At the r2SCAN+rVV10 level, a surface Hf atom (bonded to 6 O, and to O of the adsorbate; 3.8 Å below the adsorbate-free surface's top heavy atom) beside reacted MoO2Cl2 (split into ClMoO2 (on Hf and O) and Cl (on Hf)) on amorphous HfO₂ surface with F at an areal density of 6.7 atoms/nm² (coverage 0.84 per nm²) (remark: one small patch, and a learned potential made the glass; the surface is metastable, as it has a lower form; other products may be lower) shows a shortest Hf–O bond length of 2.00 Å, a longest Hf–O bond length of 2.26 Å and a Hf(surface)-O(adsorbate) bond distance of 2.27 Å.